DFT results

r2SCAN+rVV10 predicts that OH adsorbed on bare β-Si3N4(10-10) (coverage 0.76 per nm², intact) has a minimum O-Si distance between adsorbate O and surface Si of 1.62 Å and a largest change in oxygen-hydrogen bond length on adsorption of -0.012 Å.